DFT results

1. Hf₃Ag deposited on ZrO₂: r²SCAN (remark: a learned potential made the glass) work function of the metal surface exposed by separating the interface 3.629 eV, W_sep (unrelaxed) 4.027 J m⁻²
2. S in place of Ge at the interface of NiGe(212) on Ge(001), 1.55×10¹⁴ per cm²: HSE (remark: a nearly equal site gives another shift; the contact is strongly strained; the reference site may not be converged; an idealized interface; the same calculation in r2SCAN failed its lab check) segregation energy from bulk Ge -1.78 eV, segregation energy from bulk NiGe -0.60 eV, partition energy in NiGe relative to Ge -1.18 eV